Computed values

Q: What does PET-OMat-S (machine-learned potential) give for Nb₃Ni₂Si₃Ge in Cm, monoclinic (remark: without LO-TO splitting)?
A: The ω_max(Γ) is 494 1/cm.

Task: estimate the PET-MAD-S 1.6 (machine-learned potential) result for intermetallic ScTa₂Sn₄ in I4/mmm, tetragonal (remark: without LO-TO splitting).
Answer: ω_max(Γ) 205 1/cm

Q: What does PET-OMat-S (machine-learned potential) give for intermetallic ZrNbRu₂Co₂ in Imm2, orthorhombic (remark: without LO-TO splitting)?
A: The ω_max(Γ) is 305 1/cm.

Q: What does r2SCAN meta-GGA give for intermetallic CoLi₇ in Fm-3m, cubic (remark: not the ground state; doubtful; without LO-TO splitting)?
A: The ω_max(Γ) is 412 1/cm.

Q: What does N12 give for intermetallic Ca₄CdPb₂ in R-3m, rhombohedral (remark: without LO-TO splitting)?
A: The ω_max(Γ) is 177 1/cm.

Q: What does DFT (PBEsol) give for Au2ZnSiS3Se in Cm (remark: doubtful: it relaxed to a cell whose proportions differ from the given one's by over 8%; without LO-TO splitting)?
A: The ω_max(Γ) is 506 1/cm.

Task: estimate the PET-OMat-S+D3(BJ) (machine-learned potential) result for ordered MgSe₀.₁₂₅Te₀.₈₇₅ in Pmm2, orthorhombic (remark: without LO-TO splitting).
Answer: ω_max(Γ) 295 1/cm

Q: What does SevenNet-l3i5+D3(BJ) (machine-learned potential) give for Ba₅B₃O₉F in Cm, monoclinic (remark: without LO-TO splitting)?
A: The ω_max(Γ) is 1218 1/cm.

Task: estimate the SevenNet-l3i5 (machine-learned potential) result for lanthanum gold oxide (LaAuO₃) in Ama2, orthorhombic (remark: without LO-TO splitting).
Answer: ω_max(Γ) 587 1/cm

Task: estimate the DFT (PBEsol) result for intermetallic LuNiPd₃In in R3m, rhombohedral (remark: without LO-TO splitting).
Answer: ω_max(Γ) 310 1/cm

Task: estimate the DFT (PBEsol) result for NaSbO₂ in C2/c, monoclinic (remark: without LO-TO splitting).
Answer: ω_max(Γ) 581 1/cm

Task: estimate the PET-OMAD-S+D3(BJ) (machine-learned potential) result for Li₂SiTe₃ in Imm2, orthorhombic (remark: without LO-TO splitting).
Answer: ω_max(Γ) 405 1/cm